DFT results

crystal & space group & theory & V/N [A^3/atom] \\
\hline
Ge3Si2C & I-4m2, tetragonal & PET-MAD-S 1.6 (machine-learned potential) & 18.0 \\